Compound; Space group; Theory; Electronic permittivity by r2SCAN
Si2As2H7; No. 2; r2SCAN meta-GGA; 3.45
Ag2MgSiSe4; No. 82; r2SCAN meta-GGA; 6.18
ZrWTeO8; C2; r2SCAN meta-GGA; 4.23
BiZnO3; R3; r2SCAN meta-GGA; 6.46